Computed values

- LaVP2O8 (space group C2/m, #12): r2SCAN+U electrons per atom (filled shells, P 3p) 1.0, band centre from the valence band top (filled shells, P 3p) -6.36 eV, electrons per atom (filled shells, O 2p) 5.0, band centre from the valence band top (filled shells, O 2p) -4.09 eV